Task: estimate the SCAN result for ZrNi2P2 [I4/mmm] (remark: doubtful: it includes the strain energy of another functional's geometry).
Answer: E_f -0.91 eV per atom